Calculated properties

formula; space group; system; functional; remark; isotropic ²⁷Al HFCC [MHz]; ²⁷Al dipolar hyperfine coupling b (A∥ = a_iso + 2b) [MHz]
wurtzite AlN; -; Ir_Al center, charge -2, spin 1, about C3v symmetry, nucleus: Al with 4 N at 1.83 to 1.93 Å, 3.09 Å from the atom with the most spin, mean of 6 alike; PBEsol on HSE06 geometries; the isotropic part lacks core polarization; -1.44; 0.63
α-Al2O3; R-3c; Bi on Al's site, charge +1, spin 1/2, about C3 symmetry, nucleus: Al with 6 O at 1.84 to 2.01 Å, 2.93 Å from the atom with the most spin; PBEsol on HSE06 geometries; the isotropic part lacks core polarization; -3.33; 0.27